DFT results

According to transition-state theory on r²SCAN+rVV10, the reaction Mo(C6H6)(C6H6·H)* + H2 → Mo(C6H6·H)(H2)* + C6H6 (with the co-reactant's H-H bond parted) on product state of O-H* + Mo(C6H6)2 → O-Mo(C6H6)(C6H6·H)* on amorphous Ta2O5 with 4.7 OH per nm² (cell footprint 1.27 nm², gas pressure set to 10 Pa) (remark: not checked against measurements; a lower path may exist; from a constrained structure, not a true saddle; one patch of a glass that a learned potential made; the slab has a lower form; with estimated vibrations) has an Arrhenius activation energy for reaction from the adsorbed state (250 °C) of 1.03 eV, a log10 A (s⁻¹), reaction from the adsorbed state, 250 °C of 11.5, a log10 of the first-order rate constant for reaction of the adsorbed species, in s⁻¹, at 250 °C of 1.6 and a log10 γ (γ = reaction probability per collision) at 250 °C of -11.1.
At the transition-state theory on optB88-vdW//r²SCAN+rVV10 level, the reaction O-H* + ZnEt2 → O-ZnEt* + C2H6 (ZnEt2 = diethylzinc) at a full inhibitor layer of aniline (bound by aniline + OH* → C6H6N* + H2O; 4.2 per nm²) on amorphous HfO2 with 6.7 OH/nm² (cell footprint 1.19 nm², gas pressure set to 10 Pa) (remark: not checked against measurements; one patch of a glass that a learned potential made; with estimated vibrations) shows an Arrhenius activation energy for reaction from the adsorbed state (250 °C) of 1.28 eV, a log10 of the first-order rate constant for reaction of the adsorbed species, in s⁻¹, at 250 °C of -1.3, a lg(k_rev/s⁻¹), T = 250 °C of -5.6 and a log10 γ (γ = reaction probability per collision) at 250 °C of -12.7.
At the transition-state theory on optB88-vdW//r²SCAN+rVV10 level, the reaction O-H* + Ru(tmm)(CO)3 → O-Ru(CO)3(tmm·H)* (Ru(tmm)(CO)3 = tricarbonyl(trimethylenemethane)ruthenium) at a full inhibitor layer of butanethiol (bound by BuSH + OH* → C4H9S* + H2O; 4.1 per nm²), less one molecule per cell, on amorphous MoO3, OH coverage 4.1 nm⁻² (native MoOx model) (cell footprint 1.46 nm², gas pressure set to 10 Pa) (remark: not checked against measurements; from a constrained structure, not a true saddle; one patch of a glass that a learned potential made; with estimated vibrations) shows an Arrhenius activation energy for reaction from the adsorbed state (250 °C) of 1.68 eV, a log10 of the first-order rate constant for reaction of the adsorbed species, in s⁻¹, at 250 °C of -3.0, a lg(k_rev/s⁻¹), T = 250 °C of 0.4 and a log10 of the forward turnover frequency in s⁻¹ at 250 °C, neglecting the reverse reaction of -7.3.
According to transition-state theory on rev-vdW-DF2//r²SCAN+rVV10, tetrakis(dimethylamido)hafnium adsorbed on a full inhibitor layer of acetic acid (bound by AcOH → C2H3O2* + ½ H2; 7.2 per nm²), less one molecule per cell, on bare Pt(111) surface (cell footprint 1.67 nm², gas pressure set to 10 Pa) (remark: not checked against measurements; the inhibitors move aside, over an unknown barrier; with estimated vibrations) has a common logarithm of the fraction of sites occupied by the intact molecule at equilibrium at 250 °C, disregarding reactions of -7.9.
According to optB88-vdW//r²SCAN+rVV10, the reaction Ru(dmbd)(CO)3 → C9H9O3Ru* + H* (by C-H scission, with the H going to the surface's N; Ru(dmbd)(CO)3 = tricarbonyl(2,3-dimethylbutadiene)ruthenium) on bare cubic TaN(100), distorted (1.54 nm² cell) (remark: not checked against measurements; a structure isn't fully relaxed; its electronic state is in doubt; the ideal slab's distortion is peculiar to this cell) has an adsorbed-product state energy with respect to the isolated reactants of -2.12 eV.
According to r²SCAN+rVV10, H2 adsorbed on amorphous Si3N4 with 4.3 NH2 and 4.3 NH per nm², carrying the product of RuCpEt(CO)2 → RuC9H10O2* (with new covalent bonds) (1.16 nm² cell) (remark: not checked against measurements; one patch of a glass that a learned potential made; the reference surface relaxed to a lower form; the slab has a lower form) has a molecular adsorption energy (negative if bound) of -0.08 eV.
At the transition-state theory on r²SCAN+rVV10 level, the reaction O-H* + MoO2(acac)2 → O-MoO2(acac)* + Hacac (MoO2(acac)2 = bis(acetylacetonato)dioxomolybdenum) at a full inhibitor layer of acetylacetone (enol) (bound by Hacac + OH* → C5H7O2* + H2O; 3.6 per nm²), less one molecule per cell, on amorphous Al2O3 with 7.2 OH per nm² (1.11 nm² cell, gas at 10 Pa) (remark: not checked against measurements; crowded by its periodic images; from a constrained structure, not a true saddle; one patch of a glass that a learned potential made; the inhibitors move aside, over an unknown barrier; the slab has a lower form; the top may be a constrained point on the way into the layer; with estimated vibrations) shows an Arrhenius activation energy for reaction from the adsorbed state (250 °C) of 1.06 eV, a log10 A (s⁻¹), reaction from the adsorbed state, 250 °C of 10.0 and a log10 of the first-order rate constant for reaction of the adsorbed species, in s⁻¹, at 250 °C of -0.2.
According to r²SCAN+rVV10, the reaction C4H10O3P* + H2 → BuPO3H2 + H* at a full inhibitor layer of butylphosphonic acid (bound by BuPO3H2 + OH* → PC4H10O3* + H2O; 1.4 per nm²) on OH-terminated a-WO3 (4.1 OH/nm²) as a model for tungsten native oxide (simulation cell cross-section 1.46 nm²) (remark: this method missed its lab check on layers' densities and losses; a lower path may exist; one patch of a glass that a learned potential made) has a ΔE‡ (from the adsorbed state) of 2.20 eV and a saddle-point energy relative to the isolated reactants of 2.11 eV.
According to optB88-vdW//r²SCAN+rVV10, the reaction O-H* + Ru(EtCp)2 → O-Ru(EtCp)* + EtCpH (Ru(EtCp)2 = bis(ethylcyclopentadienyl)ruthenium) at a full inhibitor layer of (dimethylamino)trimethylsilane (bound by SiMe3(NMe2) + H* → SiC3H9* + C2H7N; 2.3 per nm²), less one molecule per cell, on hydroxylated rutile SnO2(110) (4.7 terminal and 4.7 bridging OH per nm²) (simulation cell cross-section 1.29 nm²) (remark: not checked against measurements; sensitive to the slab's thickness) has an adsorbed-product state energy with respect to the isolated reactants of -0.05 eV and a ΔEr for non-interacting reactants going to non-interacting products of 1.66 eV.
At the transition-state theory on optB88-vdW//r²SCAN+rVV10 level, the reaction O-H* + MoO2Cl2 → O-MoO2Cl* + HCl at a full inhibitor layer of butylphosphonic acid (bound by BuPO3H2 → PC4H10O3* + H*; 2.8 per nm²) on wurtzite-structure (B4) CoO(0001) with 5.7 bridging OH per nm², standing in for the native oxide of cobalt (cell footprint 1.40 nm², gas pressure set to 10 Pa) (remark: not checked against measurements; an unconfirmed saddle; its electronic state is in doubt; other bonds change too; this method nearly closes the oxide's gap; with estimated vibrations) shows a log10(net TOF / s⁻¹) at 250 °C, without competing reactions of 2.6, a log10(net TOF / s⁻¹) at 400 °C, without competing reactions of 1.6 and a log10(net TOF / s⁻¹) at 550 °C, without competing reactions of 1.0.
According to rev-vdW-DF2//r²SCAN+rVV10, H2O adsorbed on a full inhibitor layer of isopropanol (bound by iPrOH → C3H7O* + ½ H2; 3.8 per nm²) on bare Ru(0001) surface (simulation cell cross-section 1.57 nm²) (remark: r2SCAN+rVV10 missed its lab check on layers' densities and losses; includes a rearrangement of the surface) has a molecular adsorption energy (negative if bound) of -0.49 eV.
According to r²SCAN+rVV10, the reaction [C6H6N]* + Ru(EtCp)2 → EtCp* + [C6H6N]Ru(EtCp) (Ru(EtCp)2 = bis(ethylcyclopentadienyl)ruthenium) at a full inhibitor layer of aniline (bound by aniline → C6H6N* + ½ H2; 3.9 per nm²) on bare Cu(100) (1.01 nm² cell) (remark: not checked against measurements; a higher saddle may lie on the way; a surface atom is drawn up, over an unknown barrier; an inhibitor lifts off the surface, over an unknown barrier; crowded by its periodic images; from a constrained structure, not a true saddle; the true top may be higher) has a ΔE‡ (from the adsorbed state) of 4.46 eV.
At the rev-vdW-DF2//r²SCAN+rVV10 level, the reaction O-H* + HfCl4 → O-HfCl3* + HCl at a full inhibitor layer of butanethiol (bound by BuSH + OH* → C4H9S* + H2O; 5.5 per nm²), less one molecule per cell, on hydroxylated wurtzite ZnO(0001), with 5.6 bridging OH per nm² (1.44 nm² cell) (remark: not checked against measurements; other bonds change too; the polar slab has an unscreened field) shows a ΔEr for non-interacting reactants going to non-interacting products of 0.23 eV.
According to rev-vdW-DF2//r²SCAN+rVV10, the reaction [C4H12NSi]* + Mo(MeCp)(CO)2(NO) → [C4H12NSi]Mo(MeCp)(CO)(NO)* + CO (Mo(MeCp)(CO)2(NO) = dicarbonyl(methylcyclopentadienyl)(nitrosyl)molybdenum) at a full inhibitor layer of bis(dimethylamino)dimethylsilane (bound by SiMe2(NMe2)2 + H* → SiC4H12N* + C2H7N; 2.1 per nm²) on amorphous SiO2 with 4.1 OH/nm² (simulation cell cross-section 1.45 nm²) (remark: not checked against measurements; an unconfirmed saddle; one patch of a glass that a learned potential made; the slab has a lower form) has a saddle-point energy relative to the isolated reactants of 1.14 eV and a ΔE‡ (from the adsorbed state) of 1.86 eV.
At the r²SCAN+rVV10 level, Mo(CO)6 adsorbed on a full inhibitor layer of 1,3-dimethylimidazol-2-ylidene (bound by IMe → C5H7N2* + ½ H2; 3.4 per nm²) on bare TiN(100) surface (simulation cell cross-section 1.78 nm²) (remark: its electronic state is in doubt; the adsorbed precursor is ionized, so this holds only at about one per cell) shows a d(O_mol···H_inh), shortest of 2.52 angstrom, a h(Mo) of the precursor above the uppermost heavy atom of the unperturbed layer of 2.0 angstrom and a Bader charge of the adsorbate of -0.43 e.
At the transition-state theory on rev-vdW-DF2//r²SCAN+rVV10 (no better than guessing on published processes) level, the initial uptake of bis(cyclopentadienyl)ruthenium with no inhibitor on Ru(0001), with a full layer of H in fcc hollows versus amorphous SiO2 with 4.1 OH per nm² (precursor at 10 Pa) (remark: this method missed its lab check on sticking probabilities; first steps on ideal surfaces, not a film's selectivity; one patch of a glass that a learned potential made; the slab has a lower form; this approach missed its lab check on selectivity; uptake on H-covered Ru may be too high) shows a log10[R(H-covered Ru)/R(SiO2)] at T = 150 °C of 3.8, a log10[R(H-covered Ru)/R(SiO2)] at T = 250 °C of 2.3 and a log10[R(H-covered Ru)/R(SiO2)] at T = 350 °C of 1.3.